formula	system	functional	remark	initial-state O 1s binding-energy shift (relative to its element's mean in the defect-free film) [eV]	initial-state O 1s binding-energy shift (relative to the same atom without the defect) [eV]
amorphous InGaZnO4 (cooled at 3 K/ps)	O atom (bonded to 1 In and 2 Ga; 3.86 Å from the defect) at interstitial H (charge -1; as a hydroxyl; nearest metals In at 2.5 Å, Zn at 2.6 Å, In at 2.6 Å, Ga at 2.8 Å and Zn at 2.8 Å)	r2SCAN	not checked against measurements; a learned potential made the glass; it may ionize in a larger cell; metals trap two of the electrons, and in HSE06 such forms are almost never as stable as charge +1; without the cell's charged background, about 0.2 eV higher per unit of positive charge; with the core hole its sign may differ	0.05	-0.17